DD-RSH-CAM run on ordered Ga0.5Al0.5Sb (space group P-4m2), substitutional Ge on the Ga site, an ordered alloy (remark: not converged with the cell's size; spin-orbit coupling matters here, and is left out; this method missed its lab check) finished: (+/0) CTL above the VBM = 1.08 eV, (+/0) CTL below the CBM = 0.08 eV
DFT-HSE06 run on cubic Sc2O3 (space group Ia-3), vacancy of Sc, on the Sc site with 6 O neighbours at a mean 2.12 Å, net spin 0 μB at charge -1 and 1 μB at charge -2, in a metastable form at charge -2 (remark: one charge is never the lowest (negative U)) finished: (-/2-) CTL above the VBM = 2.02 eV, (-/2-) CTL below the CBM = 3.69 eV